hybrid DFT (HSE06) gives nickel incorporated on the platinum sublattice (8-fold site) in YPt3As (I4mm) (substituted fraction x = 1/15) an electronic DOS in a window of about ±0.4 eV centered on the Fermi energy of 0.357 states/eV per atom.

DFT (PBEsol) gives a neutral nitrogen-on-carbon antisite (next to 3 Hf and 3 Ta) in Hf2TaC2N (P3m1) (54-site supercell) an electronic DOS in a window of about ±0.4 eV centered on the Fermi energy of 0.276 states/eV per atom.

rev-vdW-DF2 predicts that NbSnPtS6 (P3m1) has an electronic DOS in a window of about ±0.4 eV centered on the Fermi energy of 0.231 states/eV per atom.

hybrid DFT (HSE06) gives Ga substituting for Si (site 9 of 11) in Ge4Si11C (Pm) (1 in 22) an electronic DOS in a window of about ±0.4 eV centered on the Fermi energy of 0.100 states/eV per atom.

SOGGA gives neutral carbon in an interstitial position in Nb13Au3 (Pmmm) (32-site supercell) an electronic DOS in a window of about ±0.4 eV centered on the Fermi energy of 0.973 states/eV per atom.

TM gives lead incorporated on the silver sublattice in SrAu2Ag2 (I4/mmm) (substituted fraction x = 1/10) an electronic DOS in a window of about ±0.4 eV centered on the Fermi energy of 0.380 states/eV per atom.

optB88-vdW predicts that Ti2Mo (I4/mmm) has an electronic DOS in a window of about ±0.4 eV centered on the Fermi energy of 1.528 states/eV per atom.

DFT (PBEsol) predicts that Pd substituting for In in rock-salt InP (Fm-3m) (1 in 16) has an electronic DOS in a window of about ±0.4 eV centered on the Fermi energy of 0.456 states/eV per atom.

r2SCAN+rVV10 gives NbMo3Se6Te2 (P3m1) an electronic DOS in a window of about ±0.4 eV centered on the Fermi energy of 0.249 states/eV per atom.

hybrid DFT (HSE06) predicts that copper incorporated on the platinum sublattice in Nb6PtAg (Pm-3) (substituted fraction x = 1/4) has an electronic DOS in a window of about ±0.4 eV centered on the Fermi energy of 0.844 states/eV per atom.

r2SCAN+SOC gives Ti4Rh2Pt2Cu3AgAl4 (I-42m) an electronic DOS in a window of about ±0.4 eV centered on the Fermi energy of 0.536 states/eV per atom and a mixing energy relative to Ti2RhPtCu2Al2 and Ti2RhPtAg2Al2 in the P-4m2 structure of 7.018 meV per atom.

DFT (LDA) gives a neutral vacancy on the silicon sublattice (next to 10 Mo) in Mo10Si5P (C2) (32-site supercell) an electronic DOS in a window of about ±0.4 eV centered on the Fermi energy of 0.667 states/eV per atom.

r2SCAN+rVV10 gives a neutral vacancy on the selenium sublattice (next to 2 Cr, 1 Cu and 1 Sb) in Cu2Cr3SbSe8 (R-3m) (28-site supercell) an electronic DOS in a window of about ±0.4 eV centered on the Fermi energy of 0.264 states/eV per atom, a spin polarization P close to the Fermi level of 30.12 %, a total spin magnetic moment of the cell of 17.08 μ_B and a largest single-site spin moment (m_max) of 3.109 μ_B.

DFT (PBEsol) predicts that a neutral vacancy on the nickel sublattice (site 1 of 3) in Y2Ni4CuAs3 (P-4m2) (30-site supercell) has an electronic DOS in a window of about ±0.4 eV centered on the Fermi energy of 0.549 states/eV per atom.

DFT (r2SCAN) gives Sc2Hf3Zr3N8 (Fmmm) an electronic DOS in a window of about ±0.4 eV centered on the Fermi energy of 0.285 states/eV per atom and a mixing energy relative to ScZr3N4 and ScHf3N4 in the Pm-3m structure of -1.310 meV per atom.

DFT (PBEsol) predicts that aluminum incorporated on the nickel sublattice in NiBi (Cmcm) (substituted fraction x = 1/12) has an electronic DOS in a window of about ±0.4 eV centered on the Fermi energy of 0.627 states/eV per atom.

rVV10 gives Sb substituting for Ta in TaS2 (R-3m) (1 in 8) an electronic DOS in a window of about ±0.4 eV centered on the Fermi energy of 0.438 states/eV per atom.

DFT (PBEsol) gives MnCrPt6 (P4/mmm) an electronic DOS in a window of about ±0.4 eV centered on the Fermi energy of 1.012 states/eV per atom, a spin polarization P close to the Fermi level of 52.04 %, a largest single-site spin moment (m_max) of 3.696 μ_B, an orbital moment m_orb of the most strongly magnetic element of 0.048 μ_B and a mixing energy relative to MnPt3 and CrPt3 in the Pm-3m structure of 6.220 meV per atom.

DFT (r2SCAN) predicts that a neutral Sc-on-P antisite in Sc2Rh5P2 (P4/mmm) (36-atom cell) has an electronic DOS in a window of about ±0.4 eV centered on the Fermi energy of 0.501 states/eV per atom.

rev-vdW-DF2 gives tin incorporated on the germanium sublattice in Sc4Ge3 (I-43d) (16.7% Sn substitution) an electronic DOS in a window of about ±0.4 eV centered on the Fermi energy of 0.553 states/eV per atom.

r2SCAN-L predicts that Nb5Tl (Cmmm) has an electronic DOS in a window of about ±0.4 eV centered on the Fermi energy of 0.854 states/eV per atom.

DFT (r2SCAN) predicts that nitrogen incorporated on the boron sublattice in Mg2Rh5B4 (Fmmm) (25% N substitution) has an electronic DOS in a window of about ±0.4 eV centered on the Fermi energy of 0.330 states/eV per atom.

r2SCAN+SOC gives Ta3NbPd8 (Immm) an electronic DOS in a window of about ±0.4 eV centered on the Fermi energy of 0.508 states/eV per atom.

hybrid DFT (HSE06) predicts that titanium incorporated on the niobium sublattice in Hf2NbC3 (P-3m1) (substituted fraction x = 1/4) has an electronic DOS in a window of about ±0.4 eV centered on the Fermi energy of 0.178 states/eV per atom.